We ran HSE06 on the (001) surface of Mg2YGa4 (C2/c) (11.5 Å film) (remark: doubtful: it includes the strain energy of another functional's geometry) and found that its surface energy is 0.94 J/m^2.
We ran PBEsol on NbTaTi₂O₈(0 1 0) (Immm) (slab thickness = 9.9 Å) (remark: doubtful) and found that its surface energy is 1.03 J/m^2.
When Nb₃Se₄(0001) (P6₃/m) (slab thickness = 3.4 Å) is calculated with PBEsol, the surface energy is 0.76 J/m^2.
We ran PBEsol on LaBaNO(1 0 0) (Pca2₁) (slab thickness = 11.1 Å) and found that its surface energy is 0.63 J/m^2.
We ran PBEsol on the (010) surface of Sc6SiSe5 (C2/m) (17.2 Å film) and found that its surface energy is 0.93 J/m^2.
We ran PET-OMat-S (machine-learned potential) on the (001) surface of YAgSe2 (P212121) (13.6 Å film) and found that its surface energy is 0.38 J/m^2.
When AlAuTa₂(1 1 0) (P4mm) (slab thickness = 6.0 Å) is calculated with PBEsol, the surface energy is 2.09 J/m^2.
When AgBaSb(1 0 0) (I4₁md) (slab thickness = 9.4 Å) is calculated with GAM (remark: doubtful: it includes the strain energy of another functional's geometry), the surface energy is 0.56 J/m^2.
When AlZnHf₄N₂(112̄0) (P6̄m2) (slab thickness = 4.8 Å) is calculated with PET-OMat-S (machine-learned potential), the surface energy is 1.85 J/m^2.
We ran PBEsol on SnIn₂Au₄Sb(1 0 0) (I4/mmm) (slab thickness = 8.4 Å) and found that its surface energy is 0.49 J/m^2.
When HgCd₂Te₃(1 0 0) (Cmc2₁) (slab thickness = 13.8 Å) is calculated with HSE06, the surface energy is 0.20 J/m^2.
When Fe₂SrP₂(1 0 1) (I4/mmm) (slab thickness = 7.1 Å) is calculated with r2SCAN (remark: doubtful: it includes the strain energy of another functional's geometry), the surface energy is 1.24 J/m^2.